Calculated properties

We ran DFT-HSE06 on CaGeN<sub>2</sub> in I-42d and found that its calculated E<sub>g</sub> (direct) is 4.03 eV.
When KBaCePaO<sub>6</sub> in F-43m is calculated with DFT-HSE06, the calculated bandgap is 4.12 eV.
We ran DFT-r2SCAN on Cs<sub>2</sub>TlIrBr<sub>6</sub> in P6<sub>3</sub>mc and found that its density ρ is 4.99 g/cm^3, its energy relative to competing phases is 12 meV atom⁻¹ and its cohesive energy per atom is 3.05 eV atom⁻¹.
When NaSbSCl<sub>2</sub> in Cmcm (gap: HSE06, wavelength: 589, thickness: 500) is calculated with an independent-particle absorption spectrum (r2SCAN, shifted to HSE06's gap), the calculated energy of the absorption threshold above the fundamental gap is 0.30 eV, the RI at 589 nm is 2.00 and the birefringence at 589 nm is 0.257.
When Rb<sub>2</sub>SnI<sub>2</sub>Br<sub>4</sub> in I4/m is calculated with DD-RSH-CAM with spin-orbit coupling, the calculated E<sub>g</sub>^dir − E<sub>g</sub> (DD-RSH-CAM) is 0.00 eV.
When Cs<sub>2</sub>SiAs<sub>2</sub> in Ibam is calculated with r2SCAN+rVV10, the density ρ is 4.22 g/cm^3, the energy relative to competing phases is -95 meV atom⁻¹ and the cohesive energy per atom is 3.12 eV atom⁻¹.
When ZrTcSi in P-62m is calculated with PBEsol, at 300 K with vibrations, the vibrationally corrected PBEsol equilibrium volume at 300 K is 15.81 Å³/atom.
When GdP5 in P21/m is calculated with DFT-r2SCAN, the net spin moment is 0.00 Bohr magnetons per atom.
When Zr<sub>5</sub>Pb<sub>3</sub>As in P6<sub>3</sub>/mcm is calculated with DFT-r2SCAN, the formation energy from the elements is -0.66 eV atom⁻¹.
We ran r2SCAN, from the Fermi surface on YAuAl in Pnma and found that its ⟨ħω_p⟩ is 3.58 eV.
When Hg<sub>3</sub>PtSe<sub>2</sub>F<sub>6</sub> in P-3m1 is calculated with r2SCAN+D4, the net spin moment is 0.00 Bohr magnetons per atom.
We ran linear response in PBEsol on Y4CuS3 in I4/mmm and found that its total EPC strength is 0.39.
We ran DFT-r2SCAN on La<sub>4</sub>CH<sub>2</sub>Br<sub>2</sub> in R-3m and found that its density ρ is 5.93 g/cm^3, its energy relative to competing phases is 33 meV atom⁻¹, its cohesive energy per atom is 4.48 eV atom⁻¹ and its density of states at the Fermi level is 0.57 per eV per atom.
We ran DFT-r2SCAN on LuOBr in P4/nmm and found that its high-frequency dielectric constant is 4.02.
When K<sub>3</sub>CuAg<sub>2</sub>As<sub>2</sub> in C2/m is calculated with DFT-r2SCAN, the mean atomic volume is 26.5 Å³/atom.
When YBeBr in P-3m1 is calculated with isotropic Eliashberg theory in r2SCAN, the r2SCAN superconducting transition temperature from isotropic Eliashberg theory is 2.9 K.
We ran r2SCAN+rVV10 on Li<sub>2</sub>InSn in P4/mmm and found that its hyperbolic bandwidth is 0.00 eV, its C* (CIE L*C*h) is 3, its CIE L* is 94, its CIE a* is -1, its b* is 2 and its smallest principal plasma frequency ħω_p is 7.91 eV.
When NaBi<sub>2</sub>InO<sub>6</sub> in R3 (temperature: 300) is calculated with DFT-r2SCAN, the κ<sub>L</sub> along the highest-κ direction at 300 K (r2SCAN, BTE) is 1.77 W/m-K, the lattice contribution to the thermal conductivity at 300 K (directional average, single isotope per element, r2SCAN + BTE) is 1.67 W/m-K, the four-phonon contribution to the total scattering rate of heat-carrying phonons at 300 K (BTE, r2SCAN) is 10 % and the MFP below which phonons contribute 50% of κ<sub>lat</sub> at 300 K (r²SCAN, BTE) is 34.5 nm.
We ran DFT-r2SCAN on HfSi<sub>17</sub>N<sub>24</sub> in Pm and found that its frequency of the most intense IR-active phonon from 770 to 1250 cm⁻¹ is 869 1/cm, its intensity of the strongest IR band in the 770–1250 cm⁻¹ region relative to the total IR intensity at all frequencies is 16 %, its IR intensity of the strongest mode between 770 and 1250 cm⁻¹ is 8820 km/mol per formula unit and its integrated infrared intensity per unit volume over the 770–1250 cm⁻¹ region is 108.51 km/mol per Å³.
We ran DFT-r2SCAN on LiAu3 in P63/mmc and found that its density ρ is 15.16 g/cm^3, its energy relative to competing phases is 5 meV atom⁻¹, its cohesive energy per atom is 3.32 eV atom⁻¹ and its density of states at the Fermi level is 0.18 per eV per atom.
We ran rev-vdW-DF2 on HgI2-type zinc dichloride and found that its density ρ is 3.12 g/cm^3 and its energy relative to competing phases is -667 meV atom⁻¹. Measurements on ZnCl2 (P42/nmc) find a density of 3.09 g/cm³ (β, calculated from lattice parameters).
When SrRuPF in P4/nmm is calculated with r2SCAN+rVV10, the mean atomic volume is 17.2 Å³/atom.
When YGaI in P-3m1 is calculated with r2SCAN+rVV10, the density ρ is 5.53 g/cm^3, the energy relative to competing phases is -72 meV atom⁻¹ and the density of states at the Fermi level is 0.21 per eV per atom.
When Li<sub>2</sub>ZnAl in Fm-3m is calculated with DFT-r2SCAN, the solar-weighted absorptance of a planar surface is 22 %, the plasmonic figure of merit −ε′/ε″ at 633 nm is 0.36, the optical reflectance for 633 nm light is 66 %, the light transmittance τ<sub>v</sub> of a layer of thickness 10 nm under daylight illumination is 13 %, the reflectance contrast between polarisations at 633 nm is 0 points and the principal plasma energy ratio ħω_p,mid/ħω_p,max is 1.